Computed values

We ran r2SCAN on Cu₂Y₂O₂SeS (P4mm) and found that its energy above hull is 42 meV/atom, its cohesive energy is 5.61 eV/atom and its density is 5.90 g/cm³.

In experiments on Ca2SiO4 (phase not stated), the density is 3.27 g/cm³. When x-dicalcium silicate is calculated with r2SCAN, the energy above hull is 16 meV/atom, the cohesive energy is 6.20 eV/atom and the density is 2.88 g/cm³.

When Ba₂Ta₂O₇ (barium tantalum oxide) (Cmcm) is calculated with r2SCAN, the energy above hull is 14 meV/atom, the cohesive energy is 6.92 eV/atom, the density is 7.64 g/cm³ and the formation energy with spin-orbit coupling is -3.290 eV/atom.

We ran r2SCAN+rVV10 on BiAgTeSe (P6₃mc) and found that its energy above hull is 42 meV/atom, its cohesive energy is 2.96 eV/atom, its density is 7.27 g/cm³ and its formation energy with spin-orbit coupling is -0.169 eV/atom.

When La₂B₈O₁₅ (P2/c) is calculated with r2SCAN, the energy above hull is 10 meV/atom, the cohesive energy is 6.90 eV/atom and the density is 4.62 g/cm³.

We ran r2SCAN on Sr₃GeN₃ (R3̄) and found that its energy above hull is 0.0 meV/atom, its cohesive energy is 4.18 eV/atom and its density is 4.73 g/cm³.

When CuInO₅P (Pnma) is calculated with r2SCAN, the energy above hull is 15 meV/atom, the cohesive energy is 4.85 eV/atom and the density is 5.07 g/cm³.

We ran r2SCAN+rVV10 on ordered Mg₀.₂₅Hg₀.₇₅Te (I4̄2m) and found that its energy above hull is 13 meV/atom, its cohesive energy is 2.12 eV/atom, its density is 6.86 g/cm³ and its formation energy with spin-orbit coupling is -0.376 eV/atom.

We ran r2SCAN+rVV10 on (H3O)In(HPO3)2 (P63mc) and found that its energy above hull is 55 meV/atom, its cohesive energy is 4.29 eV/atom and its density is 3.02 g/cm³.

We ran r2SCAN+U on Ni₂PdO₄ (nickel palladium oxide) (Cmmm) and found that its energy above hull is 13 meV/atom and its density is 6.40 g/cm³.

When Ag₂TeO₅ (Cc) is calculated with r2SCAN, the energy above hull is 41 meV/atom, the cohesive energy is 3.33 eV/atom, the density is 6.47 g/cm³ and the formation energy with spin-orbit coupling is -0.549 eV/atom.

When Zn2WO4 (C2/c) is calculated with r2SCAN+U, the energy above hull is 133 meV/atom and the density is 6.71 g/cm³.

We ran r2SCAN on CuRhO₂ (copper rhodium oxide) (P6₃/mmc) and found that its energy above hull is 0.0 meV/atom, its cohesive energy is 4.55 eV/atom and its density is 7.04 g/cm³.

We ran r2SCAN on LaIrO₃ (lanthanum iridium oxide) (Pnma) and found that its energy above hull is 75 meV/atom, its cohesive energy is 6.15 eV/atom, its density is 9.89 g/cm³ and its formation energy with spin-orbit coupling is -2.243 eV/atom.

When Sr₂DyMoO₆ (strontium dysprosium molybdenum oxide) (P2₁/c) is calculated with r2SCAN+U (remark: 4f levels left out), the energy above hull is 0.0 meV/atom, the density is 6.32 g/cm³ and the net moment without 4f moments is 1 μB per formula unit.

We ran r2SCAN+rVV10 on Bi₂ZnO₄ (bismuth zinc oxide) (C2/m) and found that its energy above hull is 57 meV/atom, its cohesive energy is 3.98 eV/atom, its density is 8.83 g/cm³ and its formation energy with spin-orbit coupling is -1.264 eV/atom.